Simulation summary

## Zr3ZnN (No. 63), (130) facet
LDA results
work function: 3.96 eV

## LaZnSbO (No. 129)
HSE06 results
theoretical direct band gap: 0.61 eV
theoretical band gap with SOC: 0.37 eV
crystallographic density D_x: 6.61 g cm⁻³
formation energy with respect to competing phases: -68 meV/atom

## Ca7AuV8O16 (No. 12)
HSE06 results
net magnetization: 0.00 μB per atom

## NiPtSi2 (No. 11), (001) facet, ISPIN = 1
r2SCAN results
work function: 4.79 eV